First-principles data

1. MoWN in I4$_1$md, (110) surface, film thickness 6.0 Å: GGA-PBE electronic DOS in a window of about ±0.2 eV centered on the Fermi energy 0.807 states/eV per atom
2. CoFe in Cmmm, (100) surface, 9.9 Å film: LDA electronic DOS in a window of about ±0.2 eV centered on the Fermi energy 1.185 states/eV per atom, degree of spin polarisation around E$_F$ -64.95 %, highest spin moment of any atom 3.028 Bohr magnetons